Crystal & Symmetry & Functional & Remark & Mixing enthalpy with respect to Cc ZnSnPSb and Cc ZnSnPBi [meV per atom] \\
\hline
Zn2Sn2P2BiSb & P1 & WC & doubtful: it includes the strain energy of another functional's geometry & 2.128 \\